crystal, space group, case, functional, remark, result, measured
MoSi4C5, "P3m1, #156", "neutral V_C (site 3 of 5), 40-atom supercell", GFN1-xTB (tight binding), -, mean density of states in a window of roughly ±0.4 eV centred on E_F 0.336 states/eV per atom, -
quartz (SiO2), "P3121, #152", "(0001) surface plane, d_slab = 11.0 Å", GGA-PBEsol, doubtful: it includes the strain energy of another functional's geometry, surface energy per unit area 2.3 J/m², "SiO2 (quartz, P3121): mean surface energy 0.78 J/m² (powder)"
α-CdSO4, -, "(100) surface plane, d_slab = 13.2 Å", HSE, -, electron affinity 4.3 eV, -
Zn2HfGeO6, "R3, #146", -, GGA-PBEsol, -, v_L (polycrystal) 6.689 km s⁻¹; transverse acoustic velocity v_T in polycrystalline form 3.541 km s⁻¹; θ_D^el 538.5 K, -
Cd2Sn2AsP3, "C2, #5", "Zn_Cd, 1 of 8 replaced", PET-OMat-S (machine-learned potential), -, substitution energy -0.2 eV, -
wurtzite CdSe, -, "(11-20) surface plane, d_slab = 4.3 Å", GGA-PBEsol, -, electron affinity 3.8 eV, CdSe (P63mc): electron affinity 4.95 eV (approximate value)
InGa4AlN6, "Cm, #8", -, LDA, -, a-axis lattice constant 11.81 Å; b-axis length 3.195 Å; unit-cell edge length c 7.629 Å, -
AlBN2, "P3m1, #156", "(11-20) surface plane, d_slab = 4.3 Å", GGA-PBEsol, -, electron affinity 3.1 eV, -
TlBiTe2, -, "(11-20) film, about 11 Å thick, with Sc for the outermost Bi", GGA-PBE, -, E_vac − E_VBM 4.4 eV, -
GaAlO3, -, "slab cut parallel to the (100) plane, ~12 Å thick, indexed on the ordered crystal's axes, outermost Al replaced by In", GGA-PBE, -, E_vac − E_VBM 6.6 eV, -
wilkmanite (Ni3Se4), C2/m, "(001) surface, 15.8 Å film", PW91, -, vacuum work function 5.1 eV, -
MnP-type NiSi, Pnma, "(100) surface, 10.3 Å film", WC, doubtful: it includes the strain energy of another functional's geometry, surface energy per unit area 2.6 J/m², -